Simulation summary

r²SCAN-L gives Na2TlPSe4 [I-42m, tetragonal] a mean atomic volume of 28.4 Å³ per atom.
r2SCAN gives Cs2ScInTe4 [C2] a calculated direct gap Eg,dir of 2.295 eV.
MS-PBEl gives ordered PbS0.5Se0.25Te0.25 [P4mm, tetragonal] (uniaxial [100] strain of +4.5%, laterally clamped) a strain energy per atom of 13.21 meV per atom and an axial stress under uniaxial loading (tensile positive) of 3.050 GPa.
HSE06 gives Ta2CrCo [I4/mmm, tetragonal] a calculated band gap Eg of 0.00 eV.
OFR2 predicts that InB4N5 [Imm2, orthorhombic] has a mean atomic volume of 7.4 Å³ per atom.
r2SCAN predicts that ZnSc2GeN4 [I-4, tetragonal] (remark: without LO-TO splitting) has a highest-frequency Γ mode without LO–TO splitting of 700 cm^-1.
r2SCAN predicts that Y2SiMoO8 [I-4, tetragonal] ((001) in-plane biaxial strain of +1.2%) has a strain energy per atom of 3.408 meV per atom and an avg. in-plane stress (+ = tension) of 3.846 GPa.
PBEsol predicts that Pd2Cu3In3 [P-62m, hexagonal] has a lowest optical phonon frequency at Γ (imaginary shown as negative) of 56.95 cm^-1.
r²SCAN+D3(BJ) gives Zr3SeS2H3Cl3 [Cm] a mean atomic volume of 17.3 Å³ per atom.
HSE06 gives Ca2AgAuO4 [C2/m, monoclinic] a K0 of 101 GPa.
PBEsol+U predicts that ordered Cd0.25Zn0.75Te [P-4m2, tetragonal] (ε_biax = +1.6% in the (001) plane, all other strains zero) has a strain energy per atom of 4.185 meV per atom and an avg. in-plane stress (+ = tension) of 1.541 GPa.
PBEsol gives Y3Co2Zn [P4/mmm, tetragonal] a K0 of 83 GPa.
r²SCAN+rVV10 predicts that Ta2NbSi [Ama2, orthorhombic] ((010) in-plane biaxial strain of -0.5%) has a density of electronic states g(E) within roughly 0.2 eV on either side of the Fermi level of 1.042 states/eV per atom, a strain energy per atom of 0.876 meV per atom and an avg. in-plane stress (+ = tension) of -1.600 GPa.
r²SCAN+SOC predicts that MgLaCuP2 [P3m1, trigonal] (ε_biax = -2.4% in the (11-20) plane, all other strains zero) has a strain energy per atom of 15.27 meV per atom and an avg. in-plane stress (+ = tension) of -5.230 GPa.
r²SCANh predicts that CaAgAs [P63mc] has a calculated band gap Eg of 0.69 eV.
optB88-vdW+U gives CaFeCoP2 [I-4m2, tetragonal] (remark: doubtful: it relaxed to a cell whose proportions differ from the given one's by over 8%) a density of electronic states g(E) within roughly 0.2 eV on either side of the Fermi level of 0.478 states/eV per atom.
HSE06 predicts that Hf5TiS6 [P-62m, hexagonal] (ε_biax = +2% in the (0001) plane, all other strains zero) (remark: without LO-TO splitting) has a highest-frequency Γ mode without LO–TO splitting of 346 cm^-1.
MACE-MPA-0 (machine-learned potential) gives LiInTe2 [P-3m1, trigonal] (at 6 gigapascals) a mean atomic volume of 23.9 Å³ per atom.
r2SCAN gives CeIrPt [Imma, orthorhombic] a heat of formation of -0.94 eV atom⁻¹.
HSE06 predicts that In4NAs3 [Pmm2, orthorhombic] has a calculated band gap Eg of 0.00 eV.
r2SCAN gives Li2HgPbTe4 [I-42m] (remark: doubtful: the gap is so narrow that the bands may be inverted) a CBM effective mass of 0.17 m0.
PET-OMat-S (machine-learned potential) gives NaAlPH [P63mc] a heat of formation of -0.49 eV atom⁻¹.
r²SCAN+D4 predicts that Na4AuI2Cl [P2/m, monoclinic] has a heat of formation of -1.34 eV atom⁻¹.
HSE06 gives Ga3B4P7 [R3m, rhombohedral] (cell parameters taken from Ga3B4As7) a calculated direct gap Eg,dir of 1.604 eV.
r²SCAN+SOC predicts that PtAu4 [I4/m, tetragonal] ((100) in-plane biaxial strain of +1.5%) has a density of electronic states g(E) within roughly 0.2 eV on either side of the Fermi level of 0.339 states/eV per atom, a strain energy per atom of 2.044 meV per atom and an avg. in-plane stress (+ = tension) of 1.289 GPa.
AM05 predicts that Ni2CuGa [P4/mmm, tetragonal] has a density of electronic states g(E) within roughly 0.2 eV on either side of the Fermi level of 0.296 states/eV per atom.
HSE06 predicts that BaAu2HfSe3S [P1] has a calculated band gap Eg of 1.61 eV.
Experimentally, SrSnO3 (Pnma) has a band gap of 4.0 eV (approximate value). HSE06 gives SrSnO3 [Cmcm] a calculated band gap Eg of 4.19 eV.
PBEsol gives CuIr3 [Cmmm] (+1.2% uniaxial strain along [100]) a lattice parameter a of 5.377 Å, a length of lattice vector b of 7.606 Å, a c-axis lattice parameter of 2.668 Å, a density of 19.49 g/cm^3, an average nearest-neighbour interatomic distance of 2.668 Å and a d_min(Cu–first shell) of 2.668 Å.
PBEsol gives InPOS3 [P1] a lowest optical phonon frequency at Γ (imaginary shown as negative) of 75.90 cm^-1, a mean electronic dielectric constant ε∞ of 4.960 and a zero-frequency electronic refractive index (directional average) of 2.227.
HSE06 gives SrCuSbF [P4/nmm, tetragonal] a calculated band gap Eg of 0.00 eV.
PBEsol predicts that AuCNS [Pnnm, orthorhombic] (remark: doubtful) has a mean electronic dielectric constant ε∞ of 5.832 and a zero-frequency electronic refractive index (directional average) of 2.415.